According to HSE, KTlPdCl3Br (Pm) has a mean separation ⟨d⟩ between thallium and its 8 closest neighbors of 3.388 Å and a mean separation ⟨d⟩ between potassium and its 8 closest neighbors of 3.335 Å.

At the HSE level, KTlPbI4 (Cm) shows a mean separation ⟨d⟩ between thallium and its 8 closest neighbors of 3.681 Å and a mean separation ⟨d⟩ between potassium and its 8 closest neighbors of 3.700 Å.